First-principles data

SevenNet-0+D3(BJ) (machine-learned potential) predicts that PbSbO₂Br (P2₁/m) has a volume of 21.9 Å³/atom.

DFT-PBEsol gives Sn2SeS3 (R-3m) (-1.2% biaxial strain in the (0001) plane) a strain energy per atom of 1.947 meV/atom and a mean in-plane normal stress in the tension-positive convention of -1.115 GPa.

DFT (r2SCAN) predicts that In₃GaPSb₃ (R3m) (at 1.5 gigapascals) has a lowest zone-center optical phonon frequency (negative if imaginary) of 28.58 cm⁻¹.

rigid-ion Morse (force field) predicts that MnZn3O4 (P-43m) has a B0 of 133 GPa.

hybrid DFT (HSE06) gives TiMoCu₂ (Imm2) an electronic density of states near the Fermi level (within about 0.2 eV) of 0.505 states/eV per atom and a mean Fermi velocity ⟨vF⟩ of 3.506 10⁵ m/s.

hybrid DFT (HSE06) gives CaHfSe₃ (P1̄) a lowest zone-center optical phonon frequency (negative if imaginary) of 20.97 cm⁻¹.

DFT-PBEsol predicts that Sc4Zn3Al (R-3m) has a volume of 18.2 Å³/atom.

hybrid DFT (HSE06) gives Rb2CdZnAs2 (P-6m2) a heat of formation of -0.47 eV per atom.

rVV10 predicts that Se₂S (C2) ((010)-plane biaxial strain: +0.5%) (remark: doubtful: it relaxed to a cell whose proportions differ from the given one's by over 8%) has a strain energy per atom of 0.244 meV/atom and a mean in-plane normal stress in the tension-positive convention of 0.304 GPa.

rev-vdW-DF2 gives Au₂CuZn₄ (R3̄m) an electronic density of states near the Fermi level (within about 0.2 eV) of 0.279 states/eV per atom.

DFT (r2SCAN) gives AlGeSb (R-3m) a D_calc of 4.424 g/cc, an average nearest-neighbor distance of 2.597 angstrom, an a-axis lattice constant of 4.249 angstrom, a cell length c of 31.88 angstrom and an average of the 4 shortest interatomic distances from the Al site of 2.631 angstrom.

DFT-PBEsol predicts that FeRh₃AlGa (I4/mmm) has a volume of 13.1 Å³/atom.

vdW-DF3-opt1 predicts that NiPtAl₂ (I4̄m2) has a volume of 13.2 Å³/atom.

PET-MAD-S 1.6+D3(BJ) (machine-learned potential) predicts that Cd₅MgSe₃Te₃ (P3m1) (remark: without LO-TO splitting) has an ω_max(Γ) of 310 cm⁻¹.

r2SCAN+D3(BJ) predicts that Zn₃Se₂Te (P3m1) has a theoretical energy band gap of 1.05 eV.

PET-OMat-S+D3(BJ) (machine-learned potential) predicts that AgSnSb (F4̄3m) (+2.25% [001] uniaxial strain, lateral dimensions fixed) has a lowest zone-center optical phonon frequency (negative if imaginary) of 54.61 cm⁻¹.

DFT-PBEsol predicts that Mg2Ge3O8 (C2/m) has a heat of formation of -2.09 eV per atom.

hybrid DFT (HSE06) predicts that Cu₂AlGaCl₈ (C2) has a volume of 28.1 Å³/atom.

DFT (r2SCAN) gives BaSrZnSi (R3m) (same cell size and shape as BaSrZnAl) a theoretical energy band gap of 0.00 eV.

MACE-MPA-0 (machine-learned potential) predicts that Ca₂PdO₄ (Cmmm) has a largest normal-mode wavenumber at the simulation cell's Brillouin-zone center of 484.8 cm⁻¹.

DFT (r2SCAN) gives La₂NiCuC (P4/mmm) a D_calc of 6.658 g/cc, an average nearest-neighbor distance of 2.434 angstrom, an a-axis lattice constant of 5.331 angstrom, a cell length c of 3.617 angstrom and an average of the 22 shortest interatomic distances from the Cu site of 3.706 angstrom.

DFT (r2SCAN) gives Mg₂TaIn (P4/mmm) a volume of 19.4 Å³/atom.

optB86b-vdW gives Ca₂O₂Cl₃ (C2/m) an electronic density of states near the Fermi level (within about 0.4 eV) of 0.424 states/eV per atom.

DFT-PBEsol gives SbSAt (P2₁/m) (remark: without LO-TO splitting) an ω_max(Γ) of 274 cm⁻¹.

DFT-PBEsol predicts that CsLuSSe (R3m) (remark: without LO-TO splitting) has an ω_max(Γ) of 244 cm⁻¹.

PET-OMat-S (machine-learned potential) predicts that Ca₄CuAu₃Ga₂ (Cm) has a shear sound speed (polycrystalline) of 1.726 km s⁻¹ and a Debye temperature (elastic) of 202.2 K.

HSE03+SOC gives LaInF₄ (C2/c) a theoretical Eg (direct) of 3.820 eV and a directionally averaged hole effective mass (harmonic mean) of 1.673 m₀.

DFT (r2SCAN) predicts that CsRb3H4Se4 (P1) (-1% uniaxial strain along [100]) (remark: doubtful: two programs disagree under PBEsol) has a cell length c of 7.794 angstrom and a minimum first-shell coordination distance d_min of Rb of 3.088 angstrom.

DFT-PBEsol predicts that InSiCN (P3m1) has a heat of formation of -0.10 eV per atom.

DFT-PBEsol predicts that Ca₃La₂ (C2/m) has a volume of 37.9 Å³/atom.

DFT (r2SCAN) gives Co3IrSb4TeSe3 (R3) a heat of formation of -0.30 eV per atom.

OFR2 predicts that Ta₇Ir (Pm3̄) has a volume of 17.4 Å³/atom.